With r2SCAN shifted to the HSE06 gap, we obtain for GdAu₂O₄ in C2/c, monoclinic a refractive index at long wavelengths of 2.58, an electronic permittivity of 6.66, a refractive index at 589 nm of 2.95, a birefringence at long wavelengths of 0.109, a birefringence at 589 nm of 0.620 and an onset of direct absorption at 1 per μm of 1.98 eV.
Calculations on Ba6Mo3O14 in P3 with r2SCAN+U shifted to the HSE06 gap yield a refractive index at long wavelengths of 2.04, an electronic permittivity of 4.15, a refractive index at 589 nm of 2.06, a birefringence at long wavelengths of 0.061, a birefringence at 589 nm of 0.028 and an onset of direct absorption at 1 per μm of 1.41 eV.
With r2SCAN+rVV10 shifted to the HSE06 gap, we obtain for C₄H₆ClLiO₆ in P-1, triclinic a refractive index at long wavelengths of 1.56, an electronic permittivity of 2.43, a refractive index at 589 nm of 1.57, a birefringence at long wavelengths of 0.084, a birefringence at 589 nm of 0.088 and a Abbe number of 73.
Calculations on Bi6MgO4(AsO4)4 in P-1 with r2SCAN shifted to the HSE06 gap + spin-orbit coupling yield a refractive index at long wavelengths of 2.09, an electronic permittivity of 4.39, a refractive index at 589 nm of 2.16, a birefringence at long wavelengths of 0.048, a birefringence at 589 nm of 0.056 and a Abbe number of 23.
With r2SCAN+rVV10 shifted to the HSE06 gap, we obtain for CsLaTeS in R3m, rhombohedral a refractive index at long wavelengths of 2.31, an electronic permittivity of 5.33, a refractive index at 589 nm of 2.51, a birefringence at long wavelengths of 0.089, a birefringence at 589 nm of 0.160 and an onset of direct absorption at 1 per μm of 2.78 eV.
Calculations on K₃ScNp₂Te₆ in C2/m, monoclinic with r2SCAN+rVV10 shifted to the HSE06 gap yield a refractive index at long wavelengths of 2.59, an electronic permittivity of 6.69, a refractive index at 589 nm of 3.23, a birefringence at long wavelengths of 0.363, a birefringence at 589 nm of 1.085 and an onset of direct absorption at 1 per μm of 1.84 eV.
With r2SCAN+rVV10 shifted to the HSE06 gap, we obtain for C₈H₆S₂ in P2₁/c, monoclinic a refractive index at long wavelengths of 1.96, an electronic permittivity of 3.84, a refractive index at 589 nm of 2.07, a birefringence at long wavelengths of 0.521, a birefringence at 589 nm of 0.696 and a Abbe number of 9.6.
With r2SCAN shifted to the HSE06 gap, we obtain for elpasolite-type Cs₂AgInF₆ a refractive index at long wavelengths of 1.57, an electronic permittivity of 2.45, a refractive index at 589 nm of 1.58, a Abbe number of 62, an onset of direct absorption at 1 per μm of 5.03 eV and a theoretical onset above band gap of 0.89 eV.
With r2SCAN+rVV10 shifted to the HSE06 gap, we obtain for C₄H₄O₄ in Pc, monoclinic a refractive index at long wavelengths of 1.69, an electronic permittivity of 2.86, a refractive index at 589 nm of 1.72, a birefringence at long wavelengths of 0.483, a birefringence at 589 nm of 0.536 and a Abbe number of 28.
With r2SCAN shifted to the HSE06 gap, we obtain for Mg₂TaPt₃Sb₃ in Cc, monoclinic a refractive index at long wavelengths of 4.48, an electronic permittivity of 20.1, a refractive index at 589 nm of 4.44, a birefringence at long wavelengths of 0.190, a birefringence at 589 nm of 0.259 and an onset of direct absorption at 1 per μm of 0.56 eV.
Calculations on K₃CuTe₂ in R-3c, rhombohedral with r2SCAN+rVV10 shifted to the HSE06 gap yield a refractive index at long wavelengths of 1.97, an electronic permittivity of 3.90, a refractive index at 589 nm of 2.09, a birefringence at long wavelengths of 0.251, a birefringence at 589 nm of 0.316 and a Abbe number of 11.
Calculations on C₁₀H₁₇N₃O₅ in P-1, triclinic with r2SCAN+rVV10 shifted to the HSE06 gap yield a refractive index at long wavelengths of 1.66, an electronic permittivity of 2.75, a refractive index at 589 nm of 1.68, a birefringence at long wavelengths of 0.182, a birefringence at 589 nm of 0.201 and a Abbe number of 35.
Calculations on C₈H₇CdFO₆ in P-1, triclinic with r2SCAN+rVV10 shifted to the HSE06 gap yield a refractive index at long wavelengths of 1.73, an electronic permittivity of 2.99, a refractive index at 589 nm of 1.77, a birefringence at long wavelengths of 0.223, a birefringence at 589 nm of 0.253 and a Abbe number of 26.
Calculations on RuSbO₄ in P2₁/c, monoclinic with r2SCAN shifted to the HSE06 gap yield a refractive index at long wavelengths of 2.57, an electronic permittivity of 6.59, a refractive index at 589 nm of 3.13, a birefringence at long wavelengths of 0.220, a birefringence at 589 nm of 0.287 and an onset of direct absorption at 1 per μm of 2.13 eV.
With r2SCAN+rVV10 shifted to the HSE06 gap, we obtain for ReO₂F₃ in P2₁/c, monoclinic a refractive index at long wavelengths of 1.88, an electronic permittivity of 3.52, a refractive index at 589 nm of 1.92, a birefringence at long wavelengths of 0.212, a birefringence at 589 nm of 0.235 and a Abbe number of 30.
With r2SCAN shifted to the HSE06 gap + spin-orbit coupling, we obtain for Ag2Pb3Br8 in C2/m a refractive index at long wavelengths of 2.21, an electronic permittivity of 4.88, a refractive index at 589 nm of 2.35, a birefringence at long wavelengths of 0.085, a birefringence at 589 nm of 0.104 and a Abbe number of 11.
Calculations on ordered PbTe₀.₅S₀.₅ in R-3m, rhombohedral with r2SCAN+rVV10 shifted to the HSE06 gap yield a refractive index at long wavelengths of 4.18, an electronic permittivity of 17.5, a refractive index at 589 nm of 6.02, a birefringence at long wavelengths of 0.034, a birefringence at 589 nm of 0.429 and an onset of direct absorption at 1 per μm of 1.24 eV.
With r2SCAN+rVV10 shifted to the HSE06 gap, we obtain for CsLiTcI₆ in P312, trigonal a refractive index at long wavelengths of 2.18, an electronic permittivity of 4.75, a refractive index at 589 nm of 2.91, a birefringence at long wavelengths of 0.094, a birefringence at 589 nm of 0.814 and an onset of direct absorption at 1 per μm of 2.04 eV.
With r2SCAN+rVV10 shifted to the HSE06 gap, we obtain for C₁₆H₂₀CuN₄O₆ in P-1, triclinic a refractive index at long wavelengths of 1.72, an electronic permittivity of 2.96, a refractive index at 589 nm of 1.76, a birefringence at long wavelengths of 0.301, a birefringence at 589 nm of 0.342 and a Abbe number of 27.
With r2SCAN+U shifted to the HSE06 gap, we obtain for Fe₁₀O₉F₁₁ in P1, triclinic a refractive index at long wavelengths of 2.02, an electronic permittivity of 4.07, a refractive index at 589 nm of 2.12, a birefringence at long wavelengths of 0.191, a birefringence at 589 nm of 0.188 and an onset of direct absorption at 1 per μm of 1.74 eV.
With r2SCAN+U shifted to the HSE06 gap, we obtain for Cs₂Co₃ScF₁₂ in P-1, triclinic a refractive index at long wavelengths of 1.59, an electronic permittivity of 2.53, a refractive index at 589 nm of 1.59, a birefringence at long wavelengths of 0.140, a birefringence at 589 nm of 0.183 and an onset of direct absorption at 1 per μm of 1.43 eV.
Calculations on Rb₂ZnU₃S₈ in R3m, rhombohedral with r2SCAN+rVV10 shifted to the HSE06 gap yield a refractive index at long wavelengths of 2.26, an electronic permittivity of 5.13, a refractive index at 589 nm of 2.75, a birefringence at long wavelengths of 0.512, a birefringence at 589 nm of 1.109 and an onset of direct absorption at 1 per μm of 2.34 eV.
Calculations on BaSrCdAsP in Cmc21 with r2SCAN+rVV10 shifted to the HSE06 gap yield a refractive index at long wavelengths of 2.95, an electronic permittivity of 8.70, a refractive index at 589 nm of 3.57, a birefringence at long wavelengths of 0.093, a birefringence at 589 nm of 0.365 and an onset of direct absorption at 1 per μm of 1.63 eV.
Calculations on CsYP₄O₁₂ in P2₁/c, monoclinic with r2SCAN shifted to the HSE06 gap yield a refractive index at long wavelengths of 1.63, an electronic permittivity of 2.65, a refractive index at 589 nm of 1.64, a birefringence at long wavelengths of 0.007, a birefringence at 589 nm of 0.008 and a Abbe number of 78.